Simulation summary

Calculations on the hexagonal CaZnPH (11-20) surface (space group P63mc, #186) (4.0 Å thin film) with HISS (remark: doubtful: it includes the strain energy of another functional's geometry) yield a specific surface energy of 0.71 J/m2.